{"formula": "NH4⁺-assisted Si–O cleavage by aqueous HF2⁻ in the Si(OSiH3)(OH)2-OH model of SiO2", "case": "associative route in 1 M pre-associated etchant with 3 extra explicit solvent waters", "xc": "ωB97M-V/SMD//B3LYP-D4", "remark": "this method missed its lab check", "ΔG(separated reactants → product complex) at 25 °C [kJ/mol]": 9.5}
{"formula": "a-GaZnO (Ga:Zn = 1:1)", "case": "O atom (bonded to 2 Ga and 1 Zn; 2.71 Å from the defect) at an O vacancy holding one H (charge +1; as H on metal; the missing O was bonded to 2 Ga and 1 Zn; nearest metals Ga at 1.5 Å, Ga at 2.1 Å, Zn at 2.3 Å, Ga at 3.3 Å and Ga at 3.4 Å)", "xc": "r²SCAN", "remark": "such values missed their lab check; a learned potential made the glass", "¹⁷O quadrupolar coupling constant C_Q [MHz]": 4.49, "asymmetry η_Q of the quadrupole coupling tensor": 0.18}
{"formula": "OH adsorbed on Rh(111) precovered with 9.9 F per nm²", "case": "1.01 nm² cell", "xc": "r2SCAN+rVV10//rev-vdW-DF2", "remark": "the same calculation in rev-vdW-DF2 missed its lab check on clean surfaces; the slab's lower magnetic state isn't used", "formation energy ΔE_f with respect to gaseous H2O and H2 [eV]": 0.01, "weakening of adsorption relative to the clean surface (positive if weaker) [eV]": 0.19}
{"formula": "monoclinic hafnium(IV) oxide", "sg": "P2_1/c", "case": "pair made of an oxygen vacancy and barium incorporated on the hafnium sublattice (V_O–Ba_Hf), charge -3, spin 1/2, on the O site with 3 Hf at a mean 2.08 Å, about C1 symmetry, nucleus: Hf with 6 O at 2.15 to 2.41 Å, with the most spin", "xc": "r2SCAN on HSE06 geometries", "remark": "hardly checked against measurements for such a metal; the orbital term is left out, and may be large; the isotropic part lacks core polarization", "¹⁷⁷Hf Fermi contact hyperfine interaction [MHz]": 167, "dipolar ¹⁷⁷Hf hyperfine coupling constant T (A∥ = a_iso + 2T) [MHz]": -8.07}
{"formula": "a-InZnO (In:Zn = 1:2)", "case": "In atom (bonded to 5 O; 3.86 Å from the defect) at an O vacancy with one H 2.6 Å away (charge -1; as H on metal; the missing O was bonded to 2 In and 1 Zn; the metals nearest to the vacant site are Zn at 1.7 Å, In at 1.7 Å, In at 1.9 Å, In at 3.2 Å and Zn at 3.7 Å)", "xc": "r²SCAN", "remark": "such values missed their lab check, which had only other elements; a learned potential made the glass; metals trap two of the electrons, and in HSE06 such forms are almost never as stable as charge +1", "¹¹⁵In quadrupolar coupling constant C_Q [MHz]": 189, "asymmetry η_Q of the quadrupole coupling tensor": 0.43}
{"formula": "niobium subnitride", "sg": "P-31m", "case": "vacancy-assisted vanadium migration, at a Nb lattice site with a paired Nb vacancy, rich limits bounded by the pure elements or by spontaneously forming vacancies, no competing compounds included", "xc": "RPBE on r2SCAN geometries", "remark": "the same calculation in r2SCAN missed its lab check; diffusion in real samples may be far faster", "E_a for diffusion, equilibrium c_v, Nb-rich [eV]": 5.40, "E_a for diffusion, equilibrium c_v, N-rich [eV]": 4.18}
{"formula": "clean AlN(10-10) surface", "case": "ordered monolayer of the carboxylic acid C12H24O3 (R-COOH → RCOO* + H*, R = 11-hydroxyundecyl, H* on a surface anion), coverage 3.24 molecules nm⁻², 1 per surface cell", "xc": "rev-vdW-DF2", "remark": "this kind of calculation missed its lab check; such changes were mostly too negative", "ΔΦ (vacuum level shift, no band bending) [eV]": -1.29}
{"formula": "(0001) GaN capped with Al2SiO5", "case": "N atom (bonded to 4 Ga at 1.92 to 2.00 Å; 2.0 Å from the defect's centre; 1.5 Å into the GaN from the interface at the Ga face (0001) of GaN) at a Ga dangling bond (backed by three N) (charge 0; spin moment 1 μB; 0.8 Å into the GaN from the interface at the Ga face (0001) of GaN) in a stack", "xc": "PBEsol ΔSCF on HSE06 geometries", "remark": "atoms' shifts narrowly missed their lab check; one small model of the interface; the mean of any spin-split line", "N 1s CLS vs. the same atom with the defect absent [eV]": 0.02}
{"formula": "α-quartz silicon(IV) oxide", "sg": "P3_221", "case": "pair made of an interstitial sodium atom and zirconium incorporated on the silicon sublattice (Na_i–Zr_Si), charge 0, spin 1/2, about C1 symmetry, nucleus: Zr with 4 O at 1.97 to 2.06 Å, part of the defect and with the most spin", "xc": "PBEsol on HSE06 geometries", "remark": "not checked against measurements; this charge is never the stable one", "⁹¹Zr quadrupole coupling constant C_Q [MHz]": 69.5}
{"formula": "wurtzite GaN", "sg": "P63mc", "case": "As on N's site next to Li on Ga's site, charge -2", "xc": "r²SCAN", "remark": "such values missed their lab check, which had only other elements", "Ga 2p binding energy shift relative to defect-free bulk in the initial-state approximation (single atom 2.9 Å from the defect centre) [eV]": -0.77, "ΔE_B(Ga 2p) relative to the perfect crystal (initial state, mean of 2 atoms 3.0 Å from the defect centre) [eV]": -0.78, "ΔE_B(Ga 2p) relative to the perfect crystal (initial state, mean of 4 atoms 3.2 Å from the defect centre) [eV]": -0.94, "ΔE_B(Ga 2p) relative to the perfect crystal (initial state, mean of 3 atoms 3.6 Å from the defect centre) [eV]": -0.93}
{"formula": "Ta-for-Al substitution at the Σ9 (221)[1-10] STGB of CsCl-type NiAl", "case": "1 solute atom per 0.74 nm²", "xc": "PBEsol", "remark": "not checked against measurements", "lowest segregation energy, referenced to a substitutional site in bulk NiAl (negative values favour segregation) [eV]": -0.70}
{"formula": "N on O's site near the interface of amorphous Al2O3 on amorphous InGaZn4O7", "case": "2.3 Å into the amorphous Al2O3 from interface 1, at a site bonded to 4 Al", "xc": "r²SCAN", "remark": "one site in one model; a metastable level in HSE06; the glass itself may hold the carrier; includes a wider rearrangement of the stack; not converged with the cell's size; its depth differs with its charge; the same calculation in HSE06 missed its lab check", "thermodynamic charge-state transition energy (+2/+1) measured from the valence band top of amorphous InGaZn4O7 [eV]": 0.67}
{"formula": "reaction Ru(Me-amd)2(CO)2* → Ru(CH3NC(CH3)NCH2)(Me-amd)(CO)2* + H* on Ru(10-15) precovered with 5.9 CO per nm²", "case": "1.69 nm² cell, Me-amd: N,N'-dimethylacetamidinate", "xc": "RPBE//rev-vdW-DF2", "remark": "any barrier to entering the layer is left out", "TS energy vs. gas-phase reactant [eV]": 1.43}
{"formula": "amorphous 3:2:1 indium-gallium-zinc oxide", "case": "O atom (neighbours Ga at 1.84 Å (which has 4 O), Zn at 1.96 Å (4 O), In at 2.04 Å (4 O); 2.72 Å from the defect) at an O vacancy (charge +2; the missing O was bonded to 2 In and 1 Zn; nearest metals In at 2.3 Å, In at 2.6 Å, Zn at 2.8 Å, Ga at 2.9 Å and Ga at 3.4 Å), broadened by 1 eV, energy scale aligned to the experimental peak of ZnO", "xc": "r2SCAN with half a core hole", "remark": "not checked against measurements; a learned potential made the glass", "maximum cross-section σ_max of the 1st of 3 O K-edge absorption peaks [Mb]": 1.11, "σ_peak (O K-edge, 2nd of 3 peaks) [Mb]": 1.20, "O K-edge absorption cross section at the 3rd of 3 peaks [Mb]": 0.55}
{"formula": "diamond(100)-(2×1), with one H on each dimer atom", "case": "etch step (*C)2(*CH)CH + I(g) → (*C)2(*CH)C• + HI(g) (I• taking H), 1.01 nm² cell", "xc": "RPBE//r2SCAN+rVV10", "remark": "r2SCAN+rVV10 missed its lab check on barriers; no saddle was found; semilocal DFT tends to lower or remove radicals' barriers; the gas has taken charge in one state, which semilocal DFT tends to put too low", "barrier height measured from the adsorbed state [eV]": 1.42}
{"formula": "a-Si3N4 with 4.3 NH2/nm² and 4.3 NH/nm²", "case": "C atom (bonded to 3 H and N; one of 6 alike) of intact adsorbed ZrCp(NMe2)3, adsorption density 0.86 nm⁻²", "xc": "PBEsol ΔSCF on r2SCAN+rVV10 geometries", "remark": "not checked against measurements; one small patch, and a learned potential made the glass; the surface is metastable, as it has a lower form; partly dissociated, with a bond stretched by over 18%; a bond of the surface opens", "C 1s binding energy shift with respect to C bound to 3 H and one N in gas-phase CpZr(NMe2)3 [eV]": -0.60}
{"formula": "a-GaZnO (Ga:Zn = 5:1)", "case": "O atom (bonded to 3 Ga; 2.88 Å from the defect) at an O vacancy with one H 4.0 Å away (charge +1; as H on metal; the missing O was bonded to 3 Ga; the metals nearest to the vacant site are Ga at 1.7 Å, Ga at 2.1 Å, Ga at 2.4 Å, Ga at 3.0 Å and Ga at 3.4 Å)", "xc": "r²SCAN", "remark": "not checked against measurements; a learned potential made the glass; includes a lasting rearrangement of the glass; without the cell's charged background, about 0.2 eV higher per unit of positive charge; with the core hole its sign may differ", "initial-state O 1s core-level binding energy shift relative to the O average in the defect-free film [eV]": 0.03, "initial-state ΔBE(O 1s) vs. the same atom without the defect [eV]": 0.09}
{"formula": "SnSSe (Se-Sn-S from the top) on ZrSe2 in the AbC AbC stacking", "case": "stacking listed bottom to top, anions in uppercase, layers strained to a common in-plane lattice constant", "xc": "LDA", "remark": "not checked against measurements; rough, as the gap is nearly or fully closed", "VBM relative to the vacuum level above [eV]": -5.525, "E_C − E_vac,top [eV]": -5.447}
{"formula": "tetragonal P4mm PbZr0.5Ti0.5O3(001) ferroelectric capacitor with Pd(001) electrodes under short-circuit boundary conditions", "case": "17 cation planes thick, ending in (Zr,Ti)O2, ordered alloy, fcc Pd strained to fit the film, abrupt single-domain model, planes counted from the interface that the polarization points away from", "xc": "r2SCAN+rVV10", "remark": "not checked against measurements", "g(E_F) for cation layer 7 [per eV per cation]": 1.2e-06, "g(E_F) for cation layer 8 [per eV per cation]": 1.8e-06, "g(E_F) for cation layer 9 [per eV per cation]": 5.3e-07, "g(E_F) for cation layer 10 [per eV per cation]": 6.4e-06, "g(E_F) for cation layer 11 [per eV per cation]": 1.9e-05, "g(E_F) for cation layer 12 [per eV per cation]": 6.7e-05}
{"formula": "a-InGaO (In:Ga = 1:2)", "case": "O atom (bonded to 3 In and 1 Ga; 3.94 Å from the defect) at interstitial H (charge +1; as a hydroxyl; nearest metals Ga at 2.3 Å, In at 2.7 Å, Ga at 3.1 Å, In at 3.3 Å and Ga at 3.3 Å)", "xc": "HSE06 on r2SCAN geometries", "remark": "such values missed their lab check; a learned potential made the glass", "¹⁷O quadrupolar coupling constant C_Q [MHz]": 3.70}
{"formula": "baddeleyite (zirconium(IV) oxide)", "case": "technetium incorporated on the zirconium sublattice (Tc_Zr), M_tot = 3 μ_B at q = 0, M_tot = 2 μ_B at q = -1", "xc": "HISS + one-dimensional multiphonon theory with HSE06 coupling", "remark": "such values missed their lab check badly, and real capture can be far faster", "electron capture cross-section σ_n at 300 K via direct multiphonon emission, defect charge q = 0 before capture [cm²]": 7.1e-17}
{"formula": "gas-phase reaction Sn(CH3)2(OH)2 + H2O → Sn(CH3)(OH)3 + CH4", "xc": "ωB97X-D3(BJ)", "ΔS_rxn at 298 K and 1 bar [J/(mol K)]": -15.5, "ZPE contribution to the enthalpy of reaction [kJ/mol]": 1.5}
{"formula": "diamond cubic elemental silicon", "case": "pair made of substitutional selenium and substitutional gold (Se_Si–Au_Si), M_tot = 2 μ_B at q = +1, M_tot = 1 μ_B at q = 0", "xc": "HSE06", "remark": "the spin is unsure; such barriers missed their lab check, and real ones can be far lower", "Marcus barrier for electron capture in charge state +1 [eV]": 0.34, "ΔE_b for h⁺ capture (Marcus), initial charge state 0 [eV]": 0.18}
{"formula": "normal As-As bond with 2 extra F atoms near the Al2O3/In0.5Ga0.5As(001) interface with As termination", "case": "at a depth of 1.2 Å in In0.5Ga0.5As, measured from interface 1 between its upper As-terminated (001) face and Al2O3", "xc": "HISS", "remark": "one site in one model; a metastable level in HSE06; the passivant doesn't stay bonded at the defect; the defect moves or rebonds away from this site; includes a wider rearrangement of the stack; the same calculation in HSE06 missed its lab check", "E_t − E_v (-1/-2), In0.5Ga0.5As [eV]": 0.52}